Calculated properties

| Formula | Case | Theory | Remark | Arrhenius activation energy of molecular desorption (250 °C) [eV] | Log10 of the rate constant of molecular desorption in s⁻¹ (150 °C) | Log10 of the rate constant of molecular desorption in s⁻¹ (250 °C) | Log10 of the rate constant of molecular desorption in s⁻¹ (350 °C) | Log10 of the rate constant of molecular desorption in s⁻¹ (450 °C) |
|---|---|---|---|---|---|---|---|---|
| amorphous SiO2 with 4.1 OH per nm² | triisobutylaluminium adsorbed, 1.45 nm² cell | transition-state theory on optB88-vdW//r2SCAN+rVV10 | not checked against measurements; one patch of a glass that a learned potential made; the slab has a lower form | 1.58 | 0.6 | 4.2 | 6.7 | 8.4 |